Simulation summary

crystal & symmetry & system & method & remark & magnetic moment per atom [μB per atom] \\
\hline
MnCo & P-6m2 & (11-20) face, 6.1 Å thin film & DFT-PBEsol & doubtful & 0.81 \\